Q: What does DFT-PBE give for Sn substituting for Ti in rock-salt TiN (Fm-3m) (1 in 16)?
A: The lattice constant a is 4.283 Å, the mean distance from the doped site to its 6 nearest neighbours is 2.166 Å and the change in volume per atom is 2.412 %.